crystal & system & method & remark & result \\
\hline
Y segregated at the Σ9 (221)[1-10] symmetric tilt grain boundary in bcc Mo & solute coverage of one atom per 0.89 nm² & RPBE & only its sign in r2SCAN was checked against measurements & Rice-Wang change in the work of separation per solute atom (negative if embrittling) (solute at its most stable site on either fracture surface) -0.91 eV \\
Pd at the Σ13 (510)[001] symmetric tilt grain boundary in fcc Cu & one solute atom per 0.98 nm² & r2SCAN & only its sign was checked against measurements & Rice-Wang change in the work of separation per solute atom (negative if embrittling) (solute at its most stable site on either fracture surface) 0.36 eV; change in the work of separation per area (solute at its most stable site on either fracture surface) 0.06 J/m² \\
C impurity in the Σ5 (001) twist GB of fcc Ir & solute coverage of one atom per 0.74 nm² & r2SCAN & only its sign was checked against measurements & Rice-Wang change in the work of separation per solute atom (negative if embrittling) (solute left where the cleavage finds it) -0.75 eV; change in the work of separation per area (solute left where the cleavage finds it) -0.16 J/m² \\
Zn impurity at the coincidence-matched Ru(0001)/bilayer-graphene heterointerface & solute density one per 0.82 nm², 13:16 coincidence cell, 13.9° rotation, graphene strained by -1% and -1% & r2SCAN+rVV10 & the same calculation in r2SCAN missed its lab check; an idealized interface, with no sites tried inside the graphene & Rice-Wang change in the work of separation per solute atom (negative if embrittling) (solute on the graphene fracture surface) 2.19 eV; change in the work of separation per area (solute on the graphene fracture surface) 0.43 J/m² \\
Ni at the metal/ceramic-type coincidence boundary joining Rh(111) to the Si-terminated (111) face of 3C-SiC & 1 solute per 0.75 nm², 4:3 surface unit cell match, twist angle 30°, SiC strain 0.7% and 0.7% & r2SCAN & this method missed its lab check; an idealized interface, with no sites tried inside the SiC; the conductor would break within itself first & Rice-Wang change in the work of separation per solute atom (negative if embrittling) (solute on the Rh fracture surface) -0.11 eV; change in the work of separation per area (solute on the Rh fracture surface) -0.02 J/m² \\
Zr at the (11-23)[1-100] symmetric tilt grain boundary of hcp Ru & solute coverage of one atom per 0.83 nm² & RPBE & only its sign in r2SCAN was checked against measurements & Rice-Wang change in the work of separation per solute atom (negative if embrittling) (solute at its most stable site on either fracture surface) -0.13 eV \\
substitutional C on Si sites at the WSi$_2$(110)/TiN(111) interface (tetragonal WSi$_2$, N-terminated TiN) & 1 solute per 0.71 nm², 4:9 surface unit cell match, twist angle 0.2°, TiN strain 1.2% and 0.4% & r2SCAN & this method missed its lab check; an idealized interface, with no sites tried inside the TiN; the fracture surfaces are metastable & Rice-Wang change in the work of separation per solute atom (negative if embrittling) (solute on the TiN fracture surface) 1.07 eV; change in the work of separation per area (solute on the TiN fracture surface) 0.24 J/m² \\
N at the Σ7 (321)/[-111] symmetric tilt GB in bcc W & solute coverage of one atom per 0.94 nm² & RPBE & only its sign in r2SCAN was checked against measurements & Rice-Wang change in the work of separation per solute atom (negative if embrittling) (solute at its most stable site on either fracture surface) -1.29 eV \\
Ge at the Cu/TaN coincidence phase boundary, (111) plane of Cu against the N-terminated (0001) plane of WC-type TaN & 1 solute per 0.66 nm², 4:3 surface unit cell match, twist angle 30°, TaN strain -0.6% and -0.6% & r2SCAN & this method missed its lab check; an idealized interface, with no sites tried inside the TaN; the fracture surfaces are metastable & Rice-Wang change in the work of separation per solute atom (negative if embrittling) (solute on the Cu fracture surface) -0.80 eV; change in the work of separation per area (solute on the Cu fracture surface) -0.19 J/m² \\
P replacing Ru at the Σ7 (321) symmetric tilt boundary about [-111] in CsCl-type RuAl & solute coverage of one atom per 1.00 nm² & PBEsol & not checked against measurements & Rice-Wang change in the work of separation per solute atom (negative if embrittling) (solute at its most stable site on either fracture surface) -1.66 eV \\
Mo segregated to the coincidence interface between Rh(111) and N-terminated wurtzite AlN(000-1) & 1 solute per 0.75 nm², 4:3 surface unit cell match, twist angle 30°, AlN strain -0.1% and -0.1% & RPBE & the same calculation in r2SCAN missed its lab check; an idealized interface, with no sites tried inside the AlN; includes a transfer of charge that parted faces wouldn't have & Rice-Wang change in the work of separation per solute atom (negative if embrittling) (solute on the AlN fracture surface) -0.96 eV \\
F solute atom at the [1-10]-axis Σ11 symmetric tilt CSL boundary on the (113) plane of fcc Al & solute coverage of one atom per 0.93 nm² & r2SCAN & only its sign was checked against measurements & Rice-Wang change in the work of separation per solute atom (negative if embrittling) (solute at its most stable site on either fracture surface) -1.43 eV; change in the work of separation per area (solute at its most stable site on either fracture surface) -0.25 J/m² \\
W_Sc at the Al$_3$Sc(111)/α-quartz SiO$_2$(0001) coincidence interface with O-terminated SiO$_2$ & 1 solute per 0.87 nm², 3:4 surface unit cell match, twist angle 30°, SiO$_2$ strain 1.7% and 1.7% & RPBE & the same calculation in r2SCAN missed its lab check; an idealized interface, with no sites tried inside the SiO2; the partner has distorted; a lower structure may exist; the conductor would break within itself first; the fracture surfaces are metastable; the bare oxygen-rich face may have a lower form & Rice-Wang change in the work of separation per solute atom (negative if embrittling) (solute on the Al3Sc fracture surface) 0.08 eV \\
Ti at the Ir/TaN coincidence phase boundary, (111) plane of Ir against the Ta-terminated (0001) plane of WC-type TaN & 1 solute per 1.02 nm², 16:13 surface unit cell match, twist angle 13.9°, TaN strain 2.7% and 2.7% & r2SCAN & this method missed its lab check; an idealized interface, with no sites tried inside the TaN; the host has moments that may be an artifact; the conductor would break within itself first & Rice-Wang change in the work of separation per solute atom (negative if embrittling) (solute on the TaN fracture surface) 2.30 eV; change in the work of separation per area (solute on the TaN fracture surface) 0.36 J/m² \\
Hf at the Σ3 (112)[1-10] symmetric tilt grain boundary in fcc Rh & one solute atom per 0.71 nm² & RPBE & only its sign in r2SCAN was checked against measurements & Rice-Wang change in the work of separation per solute atom (negative if embrittling) (solute at its most stable site on either fracture surface) 0.02 eV \\
S substitution for Si at the Si-terminated NiSi$_2$(111) ∥ N-terminated TiN(111) CSL interface & 1 solute per 0.88 nm², 7:12 surface unit cell match, twist angle 10.9°, TiN strain -2.8% and -2.8% & RPBE & the same calculation in r2SCAN missed its lab check; an idealized interface, with no sites tried inside the TiN; the fracture surfaces are metastable; the conductor would break within itself first & Rice-Wang change in the work of separation per solute atom (negative if embrittling) (solute on the NiSi2 fracture surface) -1.86 eV \\
Ta_Al at the NiAl(110)//Ru(0001) CSL interface & one impurity atom per 0.93 nm², near-coincidence match of 8:15 surface cells, in-plane rotation 30°, misfit accommodated by straining the ruthenium -0.2% and -2.2% & RPBE & the same calculation in r2SCAN missed its lab check; an idealized interface, with no sites tried inside the Ru; the conductor would break within itself first & Rice-Wang change in the work of separation per solute atom (negative if embrittling) (solute on the Ru fracture surface) 1.98 eV \\
O at the Ru(0001)/β-Si$_3$N$_4$(0001) coincidence interface & 1 solute per 1.58 nm², 25:3 surface unit cell match, twist angle 30°, Si$_3$N$_4$ strain 2.6% and 2.6% & r2SCAN & this method missed its lab check; an idealized interface, with no sites tried inside the Si3N4; the fracture surfaces are metastable; includes a transfer of charge that parted faces wouldn't have & Rice-Wang change in the work of separation per solute atom (negative if embrittling) (solute on the Si3N4 fracture surface) 1.18 eV; change in the work of separation per area (solute on the Si3N4 fracture surface) 0.12 J/m² \\
Mn replacing Si at the coherent interface between C54-TiSi$_2$(001) and O-terminated α-quartz SiO$_2$(0001) & one solute atom per 0.59 nm², matched at 1:1 surface cells, rotated by 0.1°, SiO$_2$ strained by -2.9% and -3.4%, with a the shortest axis and c the longest & PBEsol & the same calculation in r2SCAN missed its lab check; an idealized interface, with no sites tried inside the SiO2; may depend strongly on the coverage; the conductor would break within itself first; the fracture surfaces are metastable; the bare oxygen-rich face may have a lower form & Rice-Wang change in the work of separation per solute atom (negative if embrittling) (solute on the TiSi2 fracture surface) -0.53 eV \\